MACE-MPA-0 (machine-learned potential) gives PbCdSTe (space group R3m, rhombohedral) (-1.5% (0001) biaxial strain) an E_strain of 2.561 meV per atom and an average in-plane stress (tensile positive) of -0.978 GPa.
HSE06@PBE gives KAsSn2O6 (space group Amm2) (at 6 GPa) a calculated lowest direct band-gap energy E_dir of 4.321 eV.
DFT (LDA) gives Cu2Sb-type manganese aluminum germanide (-1% [100] uniaxial strain) a density of states N(E) averaged over approximately EF ± 0.2 eV of 0.600 states/eV per atom, a spin polarization P close to the Fermi level of -20.15 % and a maximum local spin moment of 2.121 Bohr magnetons. In the lab, unstrained MnAlGe (Cu2Sb type, P4/nmm) shows an ordered moment of 1.7 μB (for Mn, M(I) site).
DFT-r2SCAN predicts that Hf5CoZn4 (space group P4/mmm) has a density of states N(E) averaged over approximately EF ± 0.2 eV of 0.466 states/eV per atom, a Hill-averaged shear modulus GH of 35.08 GPa, an aggregate Young's modulus Y (VRH) of 96.74 GPa, a single-crystal elastic constant C11 of 180.0 GPa, a single-crystal elastic constant C12 of 111.3 GPa and a single-crystal elastic constant C13 of 114.2 GPa.
DFT-r2SCAN predicts that Sr2TaNO3 (space group Immm, orthorhombic) (pressurized to 6 GPa) (remark: doubtful) has an electron band mass of 0.27 mₑ.
SevenNet-0 (machine-learned potential) gives WNbRu4Co2 (space group Pmm2, orthorhombic) a frequency of the lowest Γ-point optical mode (negative values denote imaginary frequencies) of 70.80 1/cm.
DFT (LDA) predicts that CuGa2SbS2 (space group I-4m2, tetragonal) (constrained to the CuGa2AsS2 lattice) has a calculated VBM–CBM gap of 0.00 eV.
DFT (LDA) predicts that cesium hydride (space group Pm-3m, cubic) (+3% (111) biaxial strain) has an electron band mass of 0.37 mₑ.